Simulation summary

Crystal; Space group; Method; Remark; Cs2PbSnBr6–Cs2PbSnCl6 mixing energy (P4/mmm endmembers as reference) [meV per atom]
Cs2PbSnBrCl5; P4/mmm, tetragonal; GGA-PBE; doubtful: the cell and its end members may not have kept one structure; 1.871
Cs2PbSnBr3Cl3; Cmmm; GGA-PBE; doubtful: the cell and its end members may not have kept one structure; 2.684